{"formula": "YbZnSn", "sg": "P63mc", "case": "(10-10) surface, 11.9 Å film", "xc": "DFT (r2SCAN)", "workfunction [eV]": 4.52}
{"formula": "InBi", "sg": "P4/nmm", "case": "(100) facet, slab thickness = 4.9 Å", "xc": "r2SCAN+D3(BJ)", "remark": "doubtful", "workfunction [eV]": 4.10}
{"formula": "Y₃CBi", "sg": "P4/mbm", "case": "(101) facet, slab thickness = 7.9 Å", "xc": "DFT-PBEsol", "workfunction [eV]": 2.92}
{"formula": "Au₅Sn₄", "sg": "I4/m", "case": "(001) facet, slab thickness = 6.1 Å", "xc": "DFT (r2SCAN)", "remark": "doubtful: the k-mesh, or the interpolation on it, may be too coarse", "workfunction [eV]": 4.58}
{"formula": "Ru₂CuAl₃", "case": "(010)-oriented slab, roughly 12 Å in thickness, a {110} face of the cubic parent, outermost ruthenium substituted with tungsten", "xc": "rMS-RPBEl", "workfunction [eV]": 4.52}
{"formula": "TaMo2C", "sg": "P63/mmc", "case": "(11-20) surface, 6.0 Å film", "xc": "DFT-PBEsol", "remark": "doubtful: the cells may differ in a second way, such as a distortion that only some of them made, so their differences needn't come from the stated change", "workfunction [eV]": 3.88}
{"formula": "HfVGa", "sg": "P4/nmm", "case": "(100) facet, slab thickness = 3.7 Å", "xc": "hybrid DFT (HSE06)", "workfunction [eV]": 3.79}
{"formula": "LaCoC", "sg": "P2₁/c", "case": "(010) facet, slab thickness = 9.4 Å", "xc": "BLYP", "workfunction [eV]": 2.28}
{"formula": "HfZrTi₂N₄", "sg": "R3̄m", "case": "(112̄0) facet, slab thickness = 6.2 Å", "xc": "hybrid DFT (HSE06)", "workfunction [eV]": 2.87}
{"formula": "B20 MnSi", "case": "(001) facet, slab thickness = 6.7 Å", "xc": "DFT-PBEsol", "workfunction [eV]": 4.37}
{"formula": "La₃NiCu₃", "sg": "C2/m", "case": "(100) facet, slab thickness = 10.0 Å", "xc": "hybrid DFT (HSE06)", "workfunction [eV]": 3.03}
{"formula": "Au₄AgSn", "sg": "C2/m", "case": "(100) facet, slab thickness = 9.6 Å", "xc": "mBEEF", "workfunction [eV]": 4.97}